tetragonal PrOCl(001)/cubic VFeSb(100) junction by r2SCAN+rVV10 => work of separation 1.11 J/m², shortest distance across 2.40 Å, interface dipole -0.16 eV